With r2SCAN+rVV10, we obtain for Rb7Li5Cd3Mn2Fe2Se14 (space group F222) a bulk modulus of 30 GPa.
With r2SCAN+U+rVV10, we obtain for MnInO(AsO₄) (space group P2₁/c, monoclinic) a formation energy of -1.8 eV/atom.
With r2SCAN+U, we obtain for SrLaFeTaO₆ (space group Pc, monoclinic) a magnetic moment of 0.0 μB/atom.
With r2SCAN+U, we obtain for Cu₅CoSc₆O₁₃ (space group P3m1, trigonal) a formation energy of -2.6 eV/atom.
With DFT (r2SCAN), we obtain for BaSbTe₃ (space group P2₁/c, monoclinic) a density of 5.74 g/cm³, an energy above competing phases of 27 meV/atom and a cohesive energy of 3.18 eV/atom.
Calculations on TiVMnC (space group I4mm, tetragonal) with DFT (r2SCAN) yield a volume of 12 Å³/atom.
Calculations on Li₂BeCl₄ (space group P-42c, tetragonal) with r2SCAN0 yield a magnetic moment of 0.0 μB/atom.
Calculations on AlMo4N5 (space group Cm) with DFT (r2SCAN) yield a largest atomic moment of 0.28 μB, a magnetisation of 0.00 T, a size of the spin polarisation at Fermi level of 5 % and a lead of parallel spins over the best other order of -12 meV per magnetic atom.
Calculations on BaV2S5 (space group Pmmn) (double counting: following, bands: r2scan, kelvin: 600) with r2SCAN+DMFT at 600 K yield a magnetic ions' share of the states at the poorer edge of that gap of 0.00 %.
Calculations on BaLaV₄As₄ (space group P4/mmm, tetragonal) with DFT (r2SCAN) yield a formation energy of -0.9 eV/atom.
Calculations on the (214) face of CsRb₂TlAt₄ (space group P4/mmm, tetragonal) with r2SCAN+rVV10 (remark: perhaps lowered by a distortion) yield a surface energy of 0.2 J/m2.
Calculations on LaBiZnO₄ (space group Pca2₁, orthorhombic) with r2SCAN+rVV10 yield a formation energy of -2.3 eV/atom.
Calculations on CdAl3Sb5 (space group P1) with r2SCAN+rVV10 yield a volume of 27 Å³/atom.
With r2SCAN+rVV10, we obtain for the (0001) surface of ScBrCl (space group P63mc) a surface energy of 0.1 J/m2.
With r2SCAN+rVV10, we obtain for Al2TeS5 (space group Pmc21) a formation energy of -0.6 eV/atom.
Calculations on RuIrSn₆ (space group C2/m, monoclinic) with DFT (r2SCAN) yield a magnetic moment of 0.0 μB/atom.
With r2SCAN+rVV10, we obtain for MgMnFeS₃ (space group Cc, monoclinic) a formation energy of -1.1 eV/atom.
Calculations on K₅Ag₆TbCu₂F₃₂ (space group C2, monoclinic) with hybrid DFT (HSE06) (remark: 4f levels left out) yield a calculated band gap of 3.7 eV.
Calculations on NiAuTe (space group P1, triclinic) with r2SCAN+rVV10 yield a volume of 19 Å³/atom.
With DFT (r2SCAN), we obtain for LaW₂N₃ (space group P4/mmm, tetragonal) a volume of 14 Å³/atom.
Calculations on Rb₂SrBeH₆ (space group Cmc2₁, orthorhombic) with DFT (r2SCAN) yield a magnetic moment of 0.0 μB/atom.
Calculations on YMnNi₂Ge₂ (space group P-3m1, trigonal) with DFT (r2SCAN) yield a formation energy of -0.7 eV/atom.
Calculations on Sc(H₂PO₄)₃ (space group R3c, rhombohedral) with r2SCAN+rVV10 yield a density of 2.09 g/cm³, an energy above competing phases of 9 meV/atom and a cohesive energy of 4.93 eV/atom.
Calculations on Cu₃Be₂O₅ (space group P4₂/mmc, tetragonal) with a study of an altermagnet's splitting in HSE06 (with r2SCAN+U's k-mesh correction) (remark: from a coarse k-mesh) yield a mean altermagnetic splitting in HSE06 of 0.392 eV.